Simulation summary

Q: What does DFT-r2SCAN give for Sc3Mg5 in I4/mmm?
A: The phonon resistivity ρph perpendicular to c at T = 300 K is 33.40 uOhm cm, the phonon resistivity ρph parallel to c at T = 300 K is 23.66 uOhm cm, the electron-phonon coupling parameter is 0.286 and the electron mean free path λ (300 K) is 6.447 nm.

Task: estimate the DFT-r2SCAN result for PtZrHf2 in P4/mmm.
Answer: phonon resistivity ρph perpendicular to c at T = 300 K 38.24 uOhm cm, phonon resistivity ρph parallel to c at T = 300 K 55.49 uOhm cm and electron mean free path λ (300 K) 3.257 nm

Q: What does DFT-r2SCAN give for ordered Ba0.5Sr0.5Zn2 in P6/mmm?
A: The phonon resistivity ρph perpendicular to c at T = 300 K is 31.05 uOhm cm, the phonon resistivity ρph parallel to c at T = 300 K is 81.26 uOhm cm, the electron-phonon coupling parameter is 0.737 and the electron mean free path λ (300 K) is 4.237 nm.

Q: What does DFT-r2SCAN give for GaNiPtHf in P-6m2?
A: The phonon resistivity ρph perpendicular to c at T = 300 K is 18.18 uOhm cm, the phonon resistivity ρph parallel to c at T = 300 K is 57.52 uOhm cm, the electron-phonon coupling parameter is 0.391 and the electron mean free path λ (300 K) is 6.689 nm.

Task: estimate the DFT-r2SCAN result for GaAl2Zr in P4/mmm.
Answer: phonon resistivity ρph perpendicular to c at T = 300 K 13.76 uOhm cm, phonon resistivity ρph parallel to c at T = 300 K 12.48 uOhm cm, electron-phonon coupling parameter 0.545 and electron mean free path λ (300 K) 7.304 nm

Task: estimate the DFT-PBEsol result for ZrZnSi in P-6m2.
Answer: phonon resistivity ρph perpendicular to c at T = 300 K 22.20 uOhm cm, phonon resistivity ρph parallel to c at T = 300 K 17.88 uOhm cm, electron-phonon coupling parameter 0.119 and electron mean free path λ (300 K) 20.52 nm

Q: What does DFT-r2SCAN give for Ti4CAs2N in P-3m1 (on the lattice of Ti4CSb2N)?
A: The phonon resistivity ρph perpendicular to c at T = 300 K is 55.93 uOhm cm, the phonon resistivity ρph parallel to c at T = 300 K is 83.35 uOhm cm, the electron-phonon coupling parameter is 0.839 and the electron mean free path λ (300 K) is 2.813 nm.

Task: estimate the DFT-r2SCAN result for Mo2BSi in P63/mmc.
Answer: phonon resistivity ρph perpendicular to c at T = 300 K 30.23 uOhm cm, phonon resistivity ρph parallel to c at T = 300 K 26.00 uOhm cm, electron-phonon coupling parameter 0.590 and electron mean free path λ (300 K) 4.765 nm

Q: What does DFT-r2SCAN give for RhNb2Ta3 in P4/mmm?
A: The phonon resistivity ρph perpendicular to c at T = 300 K is 17.30 uOhm cm, the phonon resistivity ρph parallel to c at T = 300 K is 38.64 uOhm cm, the electron-phonon coupling parameter is 0.691 and the electron mean free path λ (300 K) is 4.962 nm.

Q: What does DFT-r2SCAN give for Al2NbTi in P4/mmm?
A: The phonon resistivity ρph perpendicular to c at T = 300 K is 18.08 uOhm cm, the phonon resistivity ρph parallel to c at T = 300 K is 19.14 uOhm cm, the electron-phonon coupling parameter is 0.505 and the electron mean free path λ (300 K) is 6.802 nm.

Task: estimate the DFT-r2SCAN result for TiCuP2 in P4/nmm (on the lattice of CuZrP2).
Answer: phonon resistivity ρph perpendicular to c at T = 300 K 35.31 uOhm cm, phonon resistivity ρph parallel to c at T = 300 K 102.7 uOhm cm, electron-phonon coupling parameter 0.504 and electron mean free path λ (300 K) 3.817 nm

Q: What does DFT-r2SCAN give for Ti2As3S in P4mm?
A: The phonon resistivity ρph perpendicular to c at T = 300 K is 31.88 uOhm cm, the phonon resistivity ρph parallel to c at T = 300 K is 566.9 uOhm cm, the electron-phonon coupling parameter is 0.457 and the electron mean free path λ (300 K) is 5.383 nm.

Task: estimate the DFT-PBEsol result for TaHfB4 in P6/mmm.
Answer: phonon resistivity ρph perpendicular to c at T = 300 K 5.482 uOhm cm, phonon resistivity ρph parallel to c at T = 300 K 6.592 uOhm cm, electron-phonon coupling parameter 0.358 and electron mean free path λ (300 K) 16.20 nm

Q: What does DFT-r2SCAN give for ZnCo2Ge2 in P-3m1?
A: The phonon resistivity ρph perpendicular to c at T = 300 K is 13.55 uOhm cm, the phonon resistivity ρph parallel to c at T = 300 K is 25.50 uOhm cm, the electron-phonon coupling parameter is 0.297 and the electron mean free path λ (300 K) is 7.744 nm.

Q: What does DFT-r2SCAN give for ZnZr2Cd2 in I4/mmm (on the lattice of Mg2Zr2Zn)?
A: The phonon resistivity ρph perpendicular to c at T = 300 K is 26.35 uOhm cm, the phonon resistivity ρph parallel to c at T = 300 K is 79.71 uOhm cm, the electron-phonon coupling parameter is 0.496 and the electron mean free path λ (300 K) is 5.359 nm.

Task: estimate the DFT-r2SCAN result for InCu2Rh in P4/mmm.
Answer: phonon resistivity ρph perpendicular to c at T = 300 K 7.901 uOhm cm, phonon resistivity ρph parallel to c at T = 300 K 14.97 uOhm cm, electron-phonon coupling parameter 0.184 and electron mean free path λ (300 K) 18.60 nm

Task: estimate the DFT-r2SCAN result for AgZn in R-3m.
Answer: phonon resistivity ρph perpendicular to c at T = 300 K 6.235 uOhm cm, phonon resistivity ρph parallel to c at T = 300 K 5.088 uOhm cm, electron-phonon coupling parameter 0.429 and electron mean free path λ (300 K) 15.53 nm
When AgZn (phase not stated) is measured, the resistivity is 6.2 μΩ cm (298 K).

Q: What does DFT-r2SCAN give for La2Mg3Ca in P4/mmm (on the lattice of SrMg3La2)?
A: The phonon resistivity ρph perpendicular to c at T = 300 K is 65.49 uOhm cm, the phonon resistivity ρph parallel to c at T = 300 K is 58.86 uOhm cm, the electron-phonon coupling parameter is 0.340 and the electron mean free path λ (300 K) is 4.636 nm.

Q: What does DFT-r2SCAN give for Al3Ru2Rh in P4/mmm?
A: The phonon resistivity ρph perpendicular to c at T = 300 K is 8.053 uOhm cm, the phonon resistivity ρph parallel to c at T = 300 K is 9.406 uOhm cm, the electron-phonon coupling parameter is 0.309 and the electron mean free path λ (300 K) is 11.18 nm.

Task: estimate the DFT-r2SCAN result for ZrSc3As2 in P-4m2.
Answer: phonon resistivity ρph perpendicular to c at T = 300 K 38.17 uOhm cm, phonon resistivity ρph parallel to c at T = 300 K 115.3 uOhm cm, electron-phonon coupling parameter 0.353 and electron mean free path λ (300 K) 4.047 nm

Task: estimate the DFT-r2SCAN result for AlCu2Ta in P4mm.
Answer: phonon resistivity ρph perpendicular to c at T = 300 K 12.24 uOhm cm, phonon resistivity ρph parallel to c at T = 300 K 14.63 uOhm cm, electron-phonon coupling parameter 0.307 and electron mean free path λ (300 K) 9.657 nm

Task: estimate the DFT-PBEsol result for beta-MoGe2 in I4/mmm.
Answer: phonon resistivity ρph perpendicular to c at T = 300 K 45.89 uOhm cm, phonon resistivity ρph parallel to c at T = 300 K 19.90 uOhm cm, electron-phonon coupling parameter 0.201 and electron mean free path λ (300 K) 11.89 nm
In the lab, MoGe2 (phase not stated) shows a resistivity of 153 μΩ cm.

Task: estimate the DFT-PBEsol result for MoTa2Hf in P4/mmm (on the lattice of TiTa2Mo).
Answer: phonon resistivity ρph perpendicular to c at T = 300 K 16.99 uOhm cm, phonon resistivity ρph parallel to c at T = 300 K 23.14 uOhm cm, electron-phonon coupling parameter 0.843 and electron mean free path λ (300 K) 3.386 nm

Q: What does DFT-r2SCAN give for ScPdGa5 in P4/mmm?
A: The phonon resistivity ρph perpendicular to c at T = 300 K is 13.23 uOhm cm, the phonon resistivity ρph parallel to c at T = 300 K is 32.59 uOhm cm, the electron-phonon coupling parameter is 0.496 and the electron mean free path λ (300 K) is 7.834 nm.